Computed values

SnSi5C6 in P3m1
functional: revPBE+D3(BJ)
remark: doubtful: it includes the strain energy of another functional's geometry
formation energy: -0.01 eV per atom

Zr2Hf5N7 in C2/m, at 9 GPa
functional: r²SCAN
volume: 11.3 Å³ per atom